Calculated properties

crystal & symmetry & theory & remark & calculated band gap [eV] & observed \\
\hline
Ge3As2P & C2/m & HSE & - & 0.98 & - \\
Na$_{3}$RhF$_{6}$ & Fm$\bar{3}$m & HSE & - & 4.64 & - \\
RbPrO2 & R-3m & r²SCANh & 4f levels left out & 4.60 & - \\
AgI & P63mc & an optimally tuned hybrid with spin-orbit coupling & - & 3.09 & AgI (phase not stated): band gap 2.8 eV (direct) \\